Computed values

Compound & Method & Remark & Energy change on dissociation at 0 K [eV] \\
\hline
gas-phase dissociation PdCp(NH2)⁺ → PdCp + NH2⁺ & ωB97M-V//ωB97X-D3(BJ) & not checked against measurements; a structure keeps a stray imaginary mode & 6.04 \\
gas-phase dissociation LaCl2(OMe)⁻ → LaCl(OMe)⁻ + Cl & ωB97M-V//ωB97X-D3(BJ) & not checked against measurements & 5.39 \\
the gas-phase dissociation SnMe3(tBu)⁺ → SnMe2(tBu)⁺ + CH3 & ωB97M-V//ωB97X-D3(BJ) & not checked against measurements & 1.58 \\
gas-phase dissociation HfCp2Me⁻ → HfCpMe + Cp⁻ & ωB97M-V//ωB97X-D3(BJ) & not checked against measurements; spin-contaminated; more diffuse functions might bind the anion more & 2.98 \\
the gas-phase dissociation CoBr3⁺ (rearranged) → CoBr2 + Br⁺ & ωB97M-V//ωB97X-D3(BJ) & not checked against measurements & 3.22 \\
gas-phase dissociation ScCl3(OMe2)⁻ → ScCl2(OMe2) + Cl⁻ & ωB97M-V//ωB97X-D3(BJ) & not checked against measurements & 2.26 \\
formation of the Br⁺ fragment ion from gaseous GeFBr⁺ by neutral loss of GeF & ωB97M-V//ωB97X-D3(BJ) & not checked against measurements & 4.87 \\
gas-phase dissociation Co(EtCp)⁻ → Co + EtCp⁻ & ωB97M-V//ωB97X-D3(BJ) & not checked against measurements; unsure, as CCSD(T) disagrees & 1.94 \\
the gas-phase dissociation ZrOF⁻ → ZrO + F⁻ & ωB97M-V//ωB97X-D3(BJ) & not checked against measurements; a ground state's spin is unsure; spin-contaminated & 4.43 \\
formation of the F⁺ fragment ion from gaseous SO2F2⁺ by neutral loss of SO2F & ωB97M-V//ωB97X-D3(BJ) & not checked against measurements & 9.08 \\
the gas-phase dissociation SnOCl2⁺ → SnOCl + Cl⁺ & ωB97M-V//ωB97X-D3(BJ) & not checked against measurements & 5.92 \\
the gas-phase dissociation GaMe2(GeH3)⁻ → GaMe(GeH3)⁻ + CH3 & ωB97M-V//ωB97X-D3(BJ) & not checked against measurements & 1.95 \\
reaction IrF⁺(g) → Ir⁺(g) + F(g) & ωB97M-V//ωB97X-D3(BJ) & not checked against measurements; unsure, as CCSD(T) disagrees; includes a large, rough spin-orbit shift; a ground state's spin is unsure & 3.70 \\
the gas-phase dissociation Rh(OAc)2⁻ → Rh(OAc) + OAc⁻ & ωB97M-V//ωB97X-D3(BJ) & not checked against measurements & 2.51 \\
fragmentation of gaseous GeCl3(NiPr2)⁺ to GeCl2(NiPr2)⁺ and a neutral Cl atom & ωB97M-V//ωB97X-D3(BJ) & not checked against measurements & 2.77 \\
gas-phase dissociation Zr(vinyl)Cl3⁺ → Zr(vinyl)Cl2⁺ + Cl & ωB97M-V//ωB97X-D3(BJ) & not checked against measurements & 2.52 \\